Calculated properties

We ran PBEsol on CGe3Si3Sn [#38] and found that its lattice parameter a is 3.653 Å, its lattice constant b is 8.222 Å, its lattice parameter c is 9.800 Å, its ρ is 4.883 g/cm3, its mean distance to the closest neighbouring atom is 2.228 Å and its shortest nearest-neighbor distance is 1.924 Å.
When Se substituting for Br (23-fold site) in Sr7H12Br2 [P-6] (1 in 4) is calculated with r2SCAN, the lattice parameter a is 10.01 Å, the lattice parameter c is 4.025 Å, the average distance from the dopant site to its 23 nearest neighbors is 3.484 Å and the atomic volume change ΔΩ/Ω0 is -0.269 %.
We ran r2SCAN on Ge3In2N8Zn3 [#35] and found that its lattice parameter a is 6.514 Å, its lattice constant b is 6.595 Å and its lattice parameter c is 9.376 Å.
In the lab, Ge2Ir2Pr (P4/nmm) shows a = 4.235, c = 10.057 Å (CaBe2Ge2 type). When Ge2Ir2Pr [#129] is calculated with PBEsol, the lattice parameter a is 4.220 Å, the lattice parameter c is 10.04 Å, the ρ is 12.46 g/cm3, the mean distance to the closest neighbouring atom is 2.597 Å and the shortest nearest-neighbor distance is 2.411 Å.